DFT results

r2SCAN gives a Cl-on-N substitution (Cl(N)) in Zr8C5N3 [R-3m] (1 in 6) a lattice constant a of 6.654 Å, a c-axis length of 16.34 Å, an average nearest-neighbor distance at the 6-coordinate dopant site of 2.530 Å and a change in cell volume per atom of 2.772 %.
r2SCAN gives Ti6InGaSe [F-43m] a formation energy referenced to the Fm-3m phases of Ti6Ga2Se and Ti6In2Se of 5.903 meV per atom.
AM05 predicts that Pt2PdNi5 [R3m] (remark: doubtful: it includes the strain energy of another functional's geometry) has an E_form of 0.03 eV per atom.
TASK gives the (110) surface of YScAgZn [F-43m] (9.8 Å film) a DOS within ~0.2 eV of E_F of 0.503 states/eV per atom.
PBEsol predicts that a Zr-on-Zn substitution (Zr(Zn)) in LiNbO3-type ZnTiO3 [R3c] (1 in 8) (remark: doubtful: two programs disagree under PBEsol) has a net magnetic moment of the simulation cell (spin only) of 1.999 μ_B and a maximum atom-resolved spin moment of 0.263 μ_B.
r²SCAN+SOC gives an In-on-Rh substitution (In(Rh)) in WRh3 [P6_3/mmc] (1 in 18) (remark: doubtful: the average over energy may be far from the value at the Fermi level itself, and can even change the other way) a DOS within ~0.4 eV of E_F of 0.678 states/eV per atom.
HSE06 gives Y5Ag [P4/mmm] a V/N of 30.9 Å3/atom.
HSE06 gives the Mg5Rh4Pt(110) surface [P4/mmm] (4.4 Å film) a work function φ of 3.77 eV.
HISS gives Ca4IrCu [C2/c] a calculated E_gap of 0.00 eV.
PBEsol predicts that a neutral As interstitial (As(i)) in Ga4Al4P5As3 [Pmm2] (32-atom cell, from the pure elements) (remark: doubtful: the cell, or its vacuum, may be too small for this result) has a formation enthalpy of 2.99 eV.
HSE06 predicts that the CdInPSe(11-20) surface [R3m] (4.2 Å film) has a calculated E_g^dir of 2.658 eV.
EAM (force field) gives W5Ta2Mo2 [Immm] a transverse wave speed c_T in a polycrystalline solid of 2.717 km/s and a Debye temperature Θ_D from the average sound velocity of 356.7 K.
r2SCAN gives Ti9Ge2Te16 [C2/m] (middle pair) a DOS within ~0.4 eV of E_F of 0.473 states/eV per atom.
rMS-RPBEl predicts that Ni substituting for Co in Co2AuSn4 [R-3m] (1 in 8) (remark: doubtful: it includes the strain energy of another functional's geometry) has a substitutional energy of -0.56 eV.
HISS+SOC gives the (010) surface of RbNa2AuO2 [Pnnm] (10.1 Å film) an EA of 0.72 eV.
PBEsol gives the Sc6NiGa5(010) surface [Cmmm] (13.9 Å film) (remark: doubtful: the result may have an error that comes from the set-up or the analysis) a work function φ of 3.85 eV.
PBEsol gives the (110) surface of MoMn2Al [P4/mmm] (6.2 Å film) (remark: doubtful) an average nearest-neighbor distance ⟨d_NN⟩ of 2.479 Å, a film thickness t from the outermost nuclear positions of 4.537 Å and a shortest interatomic distance of 2.422 Å.
PBEsol+D3(BJ) gives GaAlAs2 [P1] a calculated largest energy gap near the Fermi level of 0.889 eV and a calculated E_gap (HOMO-LUMO) of 0.889 eV.
HSE06 predicts that a Tl-on-Al substitution (Tl(Al)) in AgAlO2 [P6_3/mmc] (1 in 8) has a lattice constant a of 2.962 Å, a c-axis length of 12.27 Å, an average nearest-neighbor distance at the 6-coordinate dopant site of 2.157 Å and a change in cell volume per atom of 5.607 %.
r2SCAN predicts that the PbTe2(100) surface [I4/mcm] (13.8 Å film) has an E_vac − E_VBM of 4.86 eV.
LDA gives Ti3Ir2NiSi3 [P-62m] a V/N of 13.4 Å3/atom.
PBEsol gives a neutral Sr vacancy (V(Sr)) (9-fold site) in BaSr3Pd [I4mm] (25-atom cell) a DOS within ~0.4 eV of E_F of 0.808 states/eV per atom.
r2SCAN predicts that the Ca4ZrPd5(101) surface [P4/mmm] (10.1 Å film) has an average nearest-neighbor distance ⟨d_NN⟩ of 2.815 Å, a film thickness t from the outermost nuclear positions of 9.374 Å and a shortest interatomic distance of 2.630 Å.
PET-OMat-S (machine-learned potential) predicts that In2PSb [P-3m1] has an E_form of 0.02 eV per atom.
r2SCAN predicts that the (100) surface of Ti2NiZn5 [I4/mmm] (9.6 Å film) has a DOS within ~0.2 eV of E_F of 0.475 states/eV per atom, a spin polarisation of the electronic states near the Fermi level of 7.63 % and a maximum atom-resolved spin moment of 1.235 μ_B.
HSE06 predicts that a neutral Te antisite on the S site (Te(S)) (next to 4 Cd) in Cd3ZnS3Te [P3m1] (32-atom cell) has a mean outward displacement of first-shell atoms from the defect site of 0.195 Å and a maximum change in position of a host atom of 0.257 Å.
HSE06 predicts that the FeAs4(110) surface [C2/m] (10.5 Å film) has an E_vac − E_VBM of 5.09 eV.
LDA predicts that SrMg2SnSi [I4mm] has an E_form of -0.44 eV per atom.
OFR2 gives a Sn-on-Al substitution (Sn(Al)) in AlB2 [P6/mmm] (1 in 8) a DOS within ~0.4 eV of E_F of 0.149 states/eV per atom.
SevenNet-l3i5+D3(BJ) (machine-learned potential) gives a neutral S vacancy (V(S)) (site 1 of 4) in Sn3PtS4Se4 [Pm] (24-atom cell, from the pure elements) a formation enthalpy of 1.55 eV.
r2SCAN predicts that a neutral La vacancy (V(La)) (site 2 of 2) in CaLa3Se4 [Cmmm] (32-atom cell) has a DOS within ~0.4 eV of E_F of 0.468 states/eV per atom.
HSE12s predicts that BSi2P [I-42d] has a calculated E_g^dir of 0.902 eV.